{"formula": "Ru2Ge3", "sg": "P-4c2", "case": "interstitial Fe", "xc": "DFT (r2SCAN)", "interstitial iron binding energy [eV]": -2.18, "relaxation volume of one Fe interstitial [Å^3]": 11.0, "net cell magnetic moment change ΔM for one added Fe atom [Bohr magnetons]": 2}
{"formula": "Hg2Cd2ZnTe5", "sg": "I-4m2", "case": "interstitial Fe", "xc": "r²SCAN+rVV10", "remark": "with one Hg atom pushed out of its site, may include the filling of a band, with the framework broken", "interstitial iron binding energy [eV]": -1.73}
{"formula": "HfZr5N5", "sg": "C2/m", "case": "Fe_i defect", "xc": "DFT (r2SCAN)", "interstitial iron binding energy [eV]": -3.15, "relaxation volume of one Fe interstitial [Å^3]": 10.7, "net cell magnetic moment change ΔM for one added Fe atom [Bohr magnetons]": 0.00}
{"formula": "tetragonal diplatinum silicide", "case": "Fe_i defect", "xc": "DFT (r2SCAN)", "interstitial iron binding energy [eV]": -1.60, "relaxation volume of one Fe interstitial [Å^3]": 7.9, "net cell magnetic moment change ΔM for one added Fe atom [Bohr magnetons]": 2.78}
{"formula": "Sr2Pd6Ge", "sg": "C2/m", "case": "interstitial Fe", "xc": "DFT (r2SCAN)", "remark": "with the framework broken", "interstitial iron binding energy [eV]": -2.15}
{"formula": "Hf2BBi", "sg": "P6_3/mmc", "case": "Fe_i defect", "xc": "DFT (r2SCAN)", "interstitial iron binding energy [eV]": -2.65, "relaxation volume of one Fe interstitial [Å^3]": 16.9, "net cell magnetic moment change ΔM for one added Fe atom [Bohr magnetons]": 2.15}